Simulation summary

(101)-oriented alpha-cristobalite SiO₂ with 4.9 Q3 Si-OH surface sites per nm², band of the O-H stretch of hydrogen-bonded OH bonded to Si (the higher in wavenumber of 2 such; one mode per cell) at the reacting site after the step O-MoCl4* + H2O → O-MoCl3(OH)* + HCl (earlier: MoCl5 binds at O-H and loses Cl as HCl), 1.6 nm² cell by GGA-PBEsol (remark: such values missed their lab check in r2SCAN+rVV10; the product may have lower forms) -> harmonic frequency 3387 1/cm